First-principles data

Ge3Nb2Si3Ta (#5) by r2SCAN → formation enthalpy -0.38 eV per atom
tin mercury zinc selenide (Sn2HgZn2Se5) (#160) by PBEsol → formation enthalpy -0.35 eV per atom